r2SCAN+rVV10 gives As2 Cd1 K2 Rb2 in R-3m a gap slope with pressure of 87.6 meV/GPa, a calculated gap slope with log volume of -1.41 eV, a calculated least direct gap slope with log volume of -1.95 eV and a hydrostatic bulk modulus of 16.1 GPa.

DFT (r2SCAN) predicts that Cu2BeSnSe4 in I-4 has a gap slope with pressure of 45.1 meV/GPa, a calculated gap slope with log volume of -3.06 eV, a calculated least direct gap slope with log volume of -3.06 eV and a hydrostatic bulk modulus of 68.0 GPa.

DFT (r2SCAN) gives As4 Ba1 Mg5 in P-3m1 a gap slope with pressure of -27.5 meV/GPa, a calculated gap slope with log volume of 1.47 eV, a calculated least direct gap slope with log volume of -3.43 eV and a hydrostatic bulk modulus of 53.7 GPa.

DFT (r2SCAN) predicts that Mg1 S2 Zn1 in Pmn2_1 has a gap slope with pressure of 70.4 meV/GPa, a calculated gap slope with log volume of -4.79 eV, a calculated least direct gap slope with log volume of -4.79 eV and a hydrostatic bulk modulus of 68.1 GPa.

r2SCAN+rVV10 predicts that Bi1 Ca4 N1 Te1 in Cmcm has a gap slope with pressure of -45.5 meV/GPa, a calculated gap slope with log volume of 2.27 eV, a calculated least direct gap slope with log volume of 1.75 eV and a hydrostatic bulk modulus of 49.8 GPa.

r2SCAN+U gives Ca1 Ni1 O3 in P6_3mc a gap slope with pressure of -3.6 meV/GPa, a calculated gap slope with log volume of 0.31 eV, a calculated least direct gap slope with log volume of 0.06 eV and a hydrostatic bulk modulus of 85.6 GPa.

DFT (r2SCAN) predicts that Cu3 O16 P4 Sr3 in C2/c has a gap slope with pressure of 8.6 meV/GPa, a calculated gap slope with log volume of -0.61 eV, a calculated least direct gap slope with log volume of -0.61 eV, a log moment slope with log volume of 0.08 and a hydrostatic bulk modulus of 71.2 GPa.

DFT (r2SCAN) predicts that double perovskite Ca2LuNbO6 has a gap slope with pressure of 0.6 meV/GPa, a calculated gap slope with log volume of -0.09 eV, a calculated least direct gap slope with log volume of -0.09 eV and a hydrostatic bulk modulus of 157 GPa.

DFT (r2SCAN) predicts that Ag2 Ba1 F8 in I422 has a gap slope with pressure of -48.2 meV/GPa, a calculated gap slope with log volume of 1.25 eV, a calculated least direct gap slope with log volume of 1.06 eV and a hydrostatic bulk modulus of 26.0 GPa.

r2SCAN+rVV10 predicts that Sn3F8 in P21/c has a gap slope with pressure of -47.3 meV/GPa, a calculated gap slope with log volume of 1.37 eV, a calculated least direct gap slope with log volume of 1.42 eV and a hydrostatic bulk modulus of 29.0 GPa.

r2SCAN+U gives KMnCl3 in Pnma a gap slope with pressure of -81.7 meV/GPa, a calculated gap slope with log volume of 1.99 eV, a calculated least direct gap slope with log volume of 1.68 eV, a log moment slope with log volume of 0.01 and a hydrostatic bulk modulus of 24.3 GPa.

DFT (r2SCAN) gives Ca2 P4 Ru1 in Pbca a gap slope with pressure of -18.2 meV/GPa, a calculated gap slope with log volume of 1.62 eV, a calculated least direct gap slope with log volume of 1.51 eV and a hydrostatic bulk modulus of 88.9 GPa.

r2SCAN+rVV10 predicts that B2 Bi2 Ca1 O7 in Pnma has a gap slope with pressure of -15.2 meV/GPa, a calculated gap slope with log volume of 0.92 eV, a calculated least direct gap slope with log volume of 0.92 eV and a hydrostatic bulk modulus of 60.0 GPa.

r2SCAN+rVV10 predicts that C30H30Dy2N2O16 in P-1 (remark: 4f levels left out) has a gap slope with pressure of -108 meV/GPa, a calculated gap slope with log volume of 2.01 eV, a calculated least direct gap slope with log volume of 1.75 eV and a hydrostatic bulk modulus of 18.6 GPa.

DFT (r2SCAN) gives Rb3AlO3 in C2/m a gap slope with pressure of 127 meV/GPa, a calculated gap slope with log volume of -5.16 eV, a calculated least direct gap slope with log volume of -5.16 eV and a hydrostatic bulk modulus of 40.6 GPa.

DFT (r2SCAN) predicts that Ba2 O3 Ru1 in Immm has a gap slope with pressure of -14.0 meV/GPa, a calculated gap slope with log volume of 1.35 eV, a calculated least direct gap slope with log volume of 4.37 eV, a log moment slope with log volume of 1.05 and a hydrostatic bulk modulus of 96.1 GPa.